* Ca2CrRuO6 in P21/c: r²SCAN+U shifted to the HSE06 gap static index of refraction (electronic only) 2.61, high-frequency dielectric constant 6.79, refractive index at 589 nm 3.35, static electronic birefringence 0.031, 589 nm birefringence 0.056, lowest photon energy with direct absorption coefficient α$_{dir}$ ≥ 1 μm⁻¹ 2.07 eV
* Rb$_{3}$MnIn$_{3}$Br$_{8}$ in R-3m, no. 166: r²SCAN+U+rVV10 shifted to the HSE06 gap static index of refraction (electronic only) 1.87, high-frequency dielectric constant 3.49, refractive index at 589 nm 1.94, static electronic birefringence 0.044, 589 nm birefringence 0.051, Abbe number V$_{d}$ 16
* BaCu2SnSe4 in Ama2: r²SCAN+rVV10 shifted to the HSE06 gap static index of refraction (electronic only) 2.79, high-frequency dielectric constant 7.79, refractive index at 589 nm 3.41, static electronic birefringence 0.178, 589 nm birefringence 0.451, lowest photon energy with direct absorption coefficient α$_{dir}$ ≥ 1 μm⁻¹ 1.64 eV
* Cs3TlTe2O8 in P-3m1: r²SCAN shifted to the HSE06 gap static index of refraction (electronic only) 1.80, high-frequency dielectric constant 3.23, refractive index at 589 nm 1.84, static electronic birefringence 0.040, 589 nm birefringence 0.044, Abbe number V$_{d}$ 22
* Ca$_{4}$Nb$_{2}$O$_{9}$ in P1, no. 1: r²SCAN shifted to the HSE06 gap static index of refraction (electronic only) 2.03, high-frequency dielectric constant 4.11, refractive index at 589 nm 2.08, static electronic birefringence 0.049, 589 nm birefringence 0.053, Abbe number V$_{d}$ 30
* Ba5Sn2Te2 in Cmce: r²SCAN+rVV10 shifted to the HSE06 gap static index of refraction (electronic only) 3.27, high-frequency dielectric constant 10.7, refractive index at 589 nm 3.47, static electronic birefringence 0.249, 589 nm birefringence 0.236, lowest photon energy with direct absorption coefficient α$_{dir}$ ≥ 1 μm⁻¹ 0.85 eV
* NaB$_{15}$ in I2$_{1}$2$_{1}$2$_{1}$, no. 24: r²SCAN shifted to the HSE06 gap static index of refraction (electronic only) 2.87, high-frequency dielectric constant 8.22, refractive index at 589 nm 3.05, static electronic birefringence 0.216, 589 nm birefringence 0.302, lowest photon energy with direct absorption coefficient α$_{dir}$ ≥ 1 μm⁻¹ 2.88 eV
* Li$_{3}$Ag$_{3}$P$_{2}$S$_{8}$ in P1, no. 1: r²SCAN shifted to the HSE06 gap static index of refraction (electronic only) 2.26, high-frequency dielectric constant 5.11, refractive index at 589 nm 2.36, static electronic birefringence 0.056, 589 nm birefringence 0.077, Abbe number V$_{d}$ 16